Computed values

monoclinic LaSe$_2$ (lanthanum diselenide) [P2$_1$/c] by r2SCAN+rVV10 and r2SCAN => strongest infrared line 146 cm-1, strongest infrared line's intensity 234 km/mol, total infrared intensity 875 km/mol, highest polar longitudinal frequency 204 cm-1
tetragonal Pb$_2$BaIF$_5$ [P4/nmm] by r²SCAN => strongest infrared line 131 cm-1, strongest infrared line's intensity 839 km/mol, total infrared intensity 2903 km/mol, highest polar longitudinal frequency 373 cm-1
tetragonal MnLaSbO [P4/nmm] by r2SCAN and HSE06 => strongest infrared line 274 cm-1, strongest infrared line's intensity 1546 km/mol, total infrared intensity 3013 km/mol, highest polar longitudinal frequency 501 cm-1
triclinic Mg$_2$Li$_2$Si$_4$O$_{11}$ [P$\bar{1}$] by r²SCAN => strongest infrared line 987 cm-1, strongest infrared line's intensity 1503 km/mol, total infrared intensity 12527 km/mol, highest polar longitudinal frequency 1176 cm-1
monoclinic BiP$_3$O$_9$ (bismuth metaphosphate) [P2$_1$/c] by r²SCAN => strongest infrared line 1174 cm-1, strongest infrared line's intensity 1651 km/mol, total infrared intensity 12099 km/mol, highest polar longitudinal frequency 1322 cm-1
monoclinic ZnVO$_7$Se$_2$ [P2$_1$/c] by r2SCAN+U and HSE06 => strongest infrared line 620 cm-1, strongest infrared line's intensity 1542 km/mol, total infrared intensity 7470 km/mol, highest polar longitudinal frequency 1016 cm-1
In2MoO6 [P42/mnm] by r²SCAN => strongest infrared line 505 cm-1, strongest infrared line's intensity 3695 km/mol, total infrared intensity 14681 km/mol, highest polar longitudinal frequency 754 cm-1
tetragonal CrTmO$_4$ [I4$_1$22] by r2SCAN+U and HSE06 => strongest infrared line 774 cm-1, strongest infrared line's intensity 2231 km/mol, total infrared intensity 5659 km/mol, highest polar longitudinal frequency 952 cm-1
zinc-blende GaN [F-43m] by r²SCAN => strongest infrared line 546 cm-1, strongest infrared line's intensity 1792 km/mol, total infrared intensity 1792 km/mol, highest polar longitudinal frequency 734 cm-1 [experiment: zone-centre LO phonon 741 cm⁻¹ (zincblende, 300 K, Raman scattering)]
cavoite (V$_3$CaO$_7$) by PBEsol+U => strongest infrared line 546 cm-1, strongest infrared line's intensity 2196 km/mol, total infrared intensity 7418 km/mol, highest polar longitudinal frequency 1059 cm-1
triclinic K$_2$Co(SeO$_4$)$_2$·2H$_2$O [P$\bar{1}$] by r2SCAN+U and HSE06 => strongest infrared line 3403 cm-1, strongest infrared line's intensity 2052 km/mol, total infrared intensity 10500 km/mol, highest polar longitudinal frequency 3589 cm-1
hexagonal La$_4$CaSi$_3$O$_{13}$ [P6$_3$] by r²SCAN => strongest infrared line 923 cm-1, strongest infrared line's intensity 4534 km/mol, total infrared intensity 16743 km/mol, highest polar longitudinal frequency 1002 cm-1